Simulation summary

| compound | case | functional | remark | result |
|---|---|---|---|---|
| amorphous GaZnO_x (Ga/Zn = 2/1) | O atom (bonded to 3 Ga; 3.75 Å from the defect) at interstitial H (charge +1; as a hydroxyl; nearest metals Ga at 2.4 Å, Zn at 2.5 Å, Zn at 2.5 Å, Ga at 2.7 Å and Ga at 2.8 Å) | LAK on r²SCAN geometries | such values missed their lab check; a learned potential made the glass | quadrupole coupling C_Q of ¹⁷O 5.66 MHz |
| Ni-doped antipolar orthorhombic Pbca HfO2 with 6.25% Ni on the cation sites and 3.12% charge-compensating O vacancies on the O sites | stress-free, one quasi-random Hf30Ni2O62 cell | r2SCAN | not checked against measurements | energy relative to the polar Pca21 phase -8.5 meV per formula unit |
| gaseous ZrCl3 | name: zirconium trichloride | CCSD(T)//ωB97X-D3(BJ) | not checked against measurements; a ground state's spin is unsure | adiabatic electron affinity 1.45 eV; anion vertical detachment energy 1.54 eV |
| amorphous In-Ga-Zn oxide (In:Ga:Zn = 4:2:3) | In atom (bonded to 5 O; 3.43 Å from the defect) at an O vacancy holding one H (charge -1; as H on metal; the missing O was bonded to 2 In and 1 Zn; nearest metals In at 1.7 Å, In at 2.1 Å, Zn at 2.1 Å, In at 3.4 Å and In at 3.5 Å) | HSE06 on r²SCAN geometries | such values missed their lab check, which had only other elements; a learned potential made the glass; metals trap two of the electrons, and in HSE06 such forms are almost never as stable as charge +1 | quadrupole coupling C_Q of ¹¹⁵In 190 MHz |
| amorphous In2O3 | O atom (bonded to 4 In; 3.41 Å from the defect) at an O vacancy (charge +2; the missing O was bonded to 3 In; nearest metals In at 2.2 Å, In at 2.6 Å, In at 2.7 Å, In at 3.4 Å and In at 3.7 Å) | r2SCAN | not checked against measurements; a learned potential made the glass; includes a lasting rearrangement of the glass; without the cell's charged background, about 0.2 eV higher per unit of positive charge; with the core hole its sign may differ | initial-state O 1s binding-energy shift (relative to its element's mean in the defect-free film) 0.51 eV; initial-state O 1s binding-energy shift (relative to the same atom without the defect) 0.27 eV |
| MeOH adsorbed on fluorinated anatase TiO2(101), with 5.2 terminal F and 5.2 bridging F per nm² | coverage 0.86 per nm², intact | HSE06-D3//r²SCAN+rVV10 | not checked against measurements | adsorption energy (negative if bound) -0.45 eV |
| reduced-density amorphous InGaZnO4 (ρ = 5.53 g cm⁻³) | O atom (bonded to 2 In and 2 Zn; 3.99 Å from the defect) at interstitial H (charge -1; as a hydroxyl; nearest metals Ga at 2.4 Å, In at 2.6 Å, In at 2.7 Å, Ga at 2.7 Å and Ga at 2.9 Å) | r2SCAN | not checked against measurements; a learned potential made the glass; metals trap two of the electrons, and in HSE06 such forms are almost never as stable as charge +1; without the cell's charged background, about 0.2 eV higher per unit of positive charge; with the core hole its sign may differ | initial-state O 1s binding-energy shift (relative to its element's mean in the defect-free film) 0.04 eV; initial-state O 1s binding-energy shift (relative to the same atom without the defect) 0.19 eV |
| CH2C(O)CHC(CH2)O(ads) → CH2C(O)CHC(CH)O(ads) + H(ads) on Rh(111) at a N precoverage of 4.0 nm⁻² | 1.01 nm² cell | RPBE//rev-vdW-DF2 | - | activation barrier from the adsorbed reactant 1.12 eV; reverse activation barrier from the separately adsorbed products 0.36 eV; energy of the transition state less that on the clean surface, both relative to the gas 0.50 eV |
| bare Ru(0001) | band of the rock of CH3 bonded to N (mixed with the skeletal bend at N bonded to two C and two Ru; Hf-N stretch of N bonded to two C and Hf; the 4th highest in wavenumber of 4 such; 2 modes per cell) at the reacting site after the step Hf(NMe2)4 → Hf(NMe2)3* + NMe2*, 1.0 nm² cell | PBEsol | not checked against measurements; the product may have lower forms | infrared intensity (per cell, field normal to the surface) 4.0 km/mol |
| clean Ir(111) | surface Ir atom (bonded to H and 9 Ir, and to Si of the adsorbate; 0.2 Å above the adsorbate-free surface's top heavy atom; one of 3 alike) beside reacted SiH3Cl (split into ClSi (on Ir) and 3 × H (on Ir)), coverage 0.98 per nm² | PBEsol ΔSCF on r²SCAN+rVV10 geometries | its lab check passed, but had no case like this; other products may be lower | core-level Ir 4f7/2 binding energy (from the Fermi level, calibrated to one measured line) 60.72 eV; core-level Ir 4f7/2 binding-energy shift (relative to the substrate's own line) -0.09 eV |
| polar orthorhombic (Pca21) HfO2 with Y on 3.12% of the cation sites and Nb on 3.12% of the cation sites | stress-free, one quasi-random Hf30YNbO64 cell | LDA | not checked against measurements | lattice constant a 5.187 Å; lattice constant b 4.983 Å; lattice constant c 5.003 Å |
| the reaction Mo(CH2CHCH2)(CO)* → Mo(CH2CHCH2)* + CO* on Mo(110) | - | RPBE//rev-vdW-DF2 | - | activation barrier from the adsorbed reactant 0.95 eV |